When Cu6ZnGa (space group P-6m2) is calculated with DFT (r2SCAN), the density of states within about 0.2 eV of the Fermi level is 0.304 states/eV per atom.
When VRu7 (space group P-6m2) is calculated with TASK, the density of states within about 0.2 eV of the Fermi level is 0.937 states/eV per atom.
We ran MS0 on CaCo2Ga2 (space group I4/mmm) (lattice fixed to that of CaCo2Si2) and found that its density of states within about 0.2 eV of the Fermi level is 0.586 states/eV per atom.
When CsCl-type TiRu is calculated with DFT (LDA), the density of states within about 0.2 eV of the Fermi level is 0.262 states/eV per atom and the mean Fermi velocity is 7.143 10⁵ m/s.
When Ag3CuRu2 (space group Amm2) ((001)-plane biaxial strain: +1.5%) is calculated with DFT (r2SCAN), the volume is 15.8 Å³/atom.
When AuIn (space group Pnma) (uniaxial strain ∥ [100]: +2.4%) is calculated with hybrid DFT (HSE06) (remark: doubtful), the energy relative to the unstrained cell is 1.319 meV/atom.
We ran vdW-DF-cx on CrInTe4 (space group P2/m) and found that its net magnetic moment is 0.00 μB/atom.
We ran DFT (r2SCAN) on NaLiSn4Cl10 (space group I422) (at 2 GPa) and found that its theoretical band gap is 3.09 eV.
We ran DSH on β-FeSi2 ((010)-plane biaxial strain: -3%) and found that its theoretical band gap is 1.50 eV. In the lab, unstrained FeSi2 (β, Cmce) shows a band gap of 0.85 eV (direct, approximate).
When ordered Ga0.25Al0.75P0.5As0.5 (space group C2) is calculated with DFT (PBEsol), the formation energy is -0.46 eV/atom.
We ran r2SCAN0 on ordered PbSe0.625S0.125Te0.25 (space group F222) and found that its theoretical band gap is 1.47 eV.
When Mo3C2 (space group P4/mbm) is calculated with DFT (LDA), the theoretical band gap is 0.00 eV. Experimentally, Mo3C2 (complex hexagonal, P63/mmc) has a band gap of 0 eV (a metal, no gap).
When Ta2SnO6 (space group C2/m) ((001)-plane biaxial strain: -1.6%) is calculated with MACE-MPA-0 (machine-learned potential), the energy relative to the unstrained cell is 5.009 meV/atom and the mean in-plane stress, positive in tension is -3.378 GPa.
We ran PET-OMAD-S (machine-learned potential) on NbV5 (space group Cmmm) ((001)-plane biaxial strain: -1%) and found that its volume is 13.6 Å³/atom.
When NbGaF3 (space group Pm-3m) is calculated with DFT (r2SCAN) (remark: doubtful: a missing or small moment may come from starting with too little spin, or none), the formation energy is -1.75 eV/atom.
When CaMg5Se6 (space group C2/m) ((100)-plane biaxial strain: -0.8%) is calculated with DFT (r2SCAN), the mean electron effective mass is 0.36 m_e.